Simulation summary

MnP-type nickel monosilicide, at a pressure of 10 GPa by PBEsol => wavenumber of the lowest-lying optical phonon at the Brillouin zone centre (negative if imaginary) 169.0 cm-1
Ag2 Au1 Lu4 Ru1 [No. 166] by PET-OMAD-S (machine-learned potential) => wavenumber of the lowest-lying optical phonon at the Brillouin zone centre (negative if imaginary) 52.44 cm-1